Simulation summary

transition-state theory on ωB97M-V//r²SCAN+rVV10 gives the etch step (*O)Si(CH3)3 + HCl(g) → (*O)SiCl(CH3)2 + CH4(g) (HCl replacing CH3) on α-cristobalite SiO2(101) surface with 2.4 trimethylsiloxy groups/nm² and 2.4 OH/nm² (periodic surface cell, 1.63 nm² in area) (remark: r2SCAN+rVV10 missed its lab check on barriers) a log10 of the rate in s⁻¹ at which a free site reacts over the barrier with the gas at 1 Torr, 25 °C of -22.8, a log10 of the rate in s⁻¹ at which a free site reacts over the barrier with the gas at 1 Torr, 250 °C of -12.1, a log10 of the rate in s⁻¹ at which a free site reacts over the barrier with the gas at 1 Torr, 600 °C of -6.3, a log10 of the unimolecular rate constant in s⁻¹ at 25 °C, adsorbed state to transition state of -20.0, a log10 of the unimolecular rate constant in s⁻¹ at 250 °C, adsorbed state to transition state of -6.2 and a log10 of the unimolecular rate constant in s⁻¹ at 600 °C, adsorbed state to transition state of 1.1.
transition-state theory on HSE06-D3(BJ)//r²SCAN+rVV10 with a CCSD(T) cluster correction predicts that the etch step (*Si)Ge(OH)3 + HCl(g) → *SiH + GeCl(OH)3(g) (HCl breaking the last Ge-Si back bond) on hydrogen-terminated silicon (111) with one Si-H bond per top-layer atom (simulation box with 1.15 nm² in-plane area) (remark: r2SCAN+rVV10 missed its lab check on barriers) has a log base 10 of the number of barrier crossings per second per open site from the gas at 25 °C and 1 Torr of -25.2, a log base 10 of the number of barrier crossings per second per open site from the gas at 250 °C and 1 Torr of -13.8, a log base 10 of the number of barrier crossings per second per open site from the gas at 600 °C and 1 Torr of -7.6, a common logarithm of the rate coefficient in s⁻¹ for crossing the barrier from the adsorbed state at 25 °C of -20.0, a common logarithm of the rate coefficient in s⁻¹ for crossing the barrier from the adsorbed state at 250 °C of -6.3 and a common logarithm of the rate coefficient in s⁻¹ for crossing the barrier from the adsorbed state at 600 °C of 1.0.